{"compound": "IrFeSr4O8", "space_group": "Cmmm", "method": "r2SCAN", "mass density [g cm⁻³]": 6.25, "energy relative to competing phases [meV per atom]": 6, "cohesive energy Ec [eV atom⁻¹]": 5.34}
{"compound": "PbCaTe2", "space_group": "R-3m", "method": "r2SCAN+rVV10", "mass density [g cm⁻³]": 6.26, "energy relative to competing phases [meV per atom]": 25, "cohesive energy Ec [eV atom⁻¹]": 3.76}
{"compound": "ErMnO3", "space_group": "Pnma", "experiment": "ErMnO3 (hexagonal, P63cm): density 7.282 g/cm³ (X-ray diffraction)", "method": "r2SCAN", "mass density [g cm⁻³]": 8.14, "energy relative to competing phases [meV per atom]": 18}
{"compound": "CaIrSn2", "space_group": "Cmcm", "method": "r2SCAN", "mass density [g cm⁻³]": 8.77, "energy relative to competing phases [meV per atom]": -47, "cohesive energy Ec [eV atom⁻¹]": 4.56, "DOS at the Fermi level [per eV per atom]": 0.35}
{"compound": "Hg3ZnTe4", "space_group": "I-42m", "method": "r2SCAN+rVV10", "mass density [g cm⁻³]": 7.43, "energy relative to competing phases [meV per atom]": 4, "cohesive energy Ec [eV atom⁻¹]": 1.99}
{"compound": "Cs2PtH6", "space_group": "Fm-3m", "method": "r2SCAN", "mass density [g cm⁻³]": 4.29, "energy relative to competing phases [meV per atom]": -97, "cohesive energy Ec [eV atom⁻¹]": 2.82}
{"compound": "Ag3La5", "space_group": "I4/mcm", "method": "r2SCAN", "mass density [g cm⁻³]": 6.84, "energy relative to competing phases [meV per atom]": 43, "cohesive energy Ec [eV atom⁻¹]": 3.69, "DOS at the Fermi level [per eV per atom]": 0.93}
{"compound": "Ti2BaO5", "space_group": "Pnma", "experiment": "Ti2BaO5 (monoclinic, C2): density 5.2 g/cm³ (single crystal)", "method": "r2SCAN", "mass density [g cm⁻³]": 4.72, "energy relative to competing phases [meV per atom]": 1, "cohesive energy Ec [eV atom⁻¹]": 6.60}
{"compound": "Bi4SnTe7", "space_group": "P-3m1", "method": "r2SCAN+rVV10", "mass density [g cm⁻³]": 7.42, "energy relative to competing phases [meV per atom]": 1, "cohesive energy Ec [eV atom⁻¹]": 2.87}
{"compound": "Fe2Mn", "space_group": "Cmcm", "method": "r2SCAN", "mass density [g cm⁻³]": 7.05, "energy relative to competing phases [meV per atom]": 161, "cohesive energy Ec [eV atom⁻¹]": 4.03, "DOS at the Fermi level [per eV per atom]": 0.61}
{"compound": "FeSc6As2", "space_group": "P-62m", "method": "PBEsol", "mass density [g cm⁻³]": 4.62, "energy relative to competing phases [meV per atom]": -4, "DOS at the Fermi level [per eV per atom]": 1.17}
{"compound": "CrYO3", "space_group": "Pnma", "experiment": "density 5.746 g/cm³ (perovskite, from unit-cell volume)", "method": "r2SCAN", "mass density [g cm⁻³]": 5.75, "energy relative to competing phases [meV per atom]": -58, "cohesive energy Ec [eV atom⁻¹]": 6.44}
{"compound": "CdNiLa", "space_group": "P-62m", "method": "r2SCAN", "mass density [g cm⁻³]": 7.79, "energy relative to competing phases [meV per atom]": 35, "cohesive energy Ec [eV atom⁻¹]": 3.54, "DOS at the Fermi level [per eV per atom]": 0.75}
{"compound": "Mn4ZrCaSi4", "space_group": "P4/mmm", "method": "r2SCAN", "mass density [g cm⁻³]": 5.03, "energy relative to competing phases [meV per atom]": 44, "cohesive energy Ec [eV atom⁻¹]": 4.45, "DOS at the Fermi level [per eV per atom]": 0.36}
{"compound": "CoPS", "space_group": "P2_13", "experiment": "CoPS (pyrite-type derivative): density 5.08 g/cm³ (298 K, tetragonal, X-ray density)", "method": "r2SCAN+rVV10", "mass density [g cm⁻³]": 5.17, "energy relative to competing phases [meV per atom]": 13, "cohesive energy Ec [eV atom⁻¹]": 4.50}
{"compound": "ZnNiDy", "space_group": "P-62m", "method": "r2SCAN", "mass density [g cm⁻³]": 9.14, "energy relative to competing phases [meV per atom]": 1, "DOS at the Fermi level [per eV per atom]": 0.70}